{"compound": "2H-molybdenum disulfide", "system": "W interstitial", "method": "HSE06", "remark": "a lower state may be missing; spin-orbit coupling matters here, and is left out; less sure for a partly filled d or f shell; this method missed its lab check", "transition level above valence band (+3/+2) [eV]": 0.39, "transition level below conduction band (+3/+2) [eV]": 1.06}
{"compound": "B2 AuCd", "method": "PBEsol", "remark": "not checked against measurements; the lattice has imaginary phonons at 295 K in one or more functionals", "ballistic conductance per area (across the (001) plane) [×10¹⁵ S/m²]": 0.830, "ballistic conductance per area (across the (110) plane) [×10¹⁵ S/m²]": 0.808, "ballistic conductance per area (across the (111) plane) [×10¹⁵ S/m²]": 0.840, "ballistic conductance per area (mean over all planes) [×10¹⁵ S/m²]": 0.821}
{"compound": "MnP-type platinum monogermanide", "system": "r2SCAN structure, axes b < a < c", "method": "HSE06 + Boltzmann transport with a constant mean free path", "remark": "the same calculation in r2SCAN missed its lab check; the mean Hall coefficient's sign depends on the scattering that is assumed", "ordinary weak-field Hall coefficient at 295 K (negative if electron-like) (field along a) [×10⁻¹⁰ m³/C]": 0.200, "ordinary weak-field Hall coefficient at 295 K (negative if electron-like) (field along b) [×10⁻¹⁰ m³/C]": -3.44, "ordinary weak-field Hall coefficient at 295 K (negative if electron-like) (field along c) [×10⁻¹⁰ m³/C]": 0.139, "ordinary weak-field Hall coefficient at 295 K (negative if electron-like) (averaged over directions) [×10⁻¹⁰ m³/C]": -1.03}
{"compound": "Si at the Σ9 (114)[1-10] symmetric tilt grain boundary in bcc Mo", "system": "one solute atom per 0.84 nm²", "method": "r²SCAN", "remark": "this method missed its lab check", "segregation energy from a substitutional site in bulk Mo (negative if bound) (most stable site) [eV]": -1.32}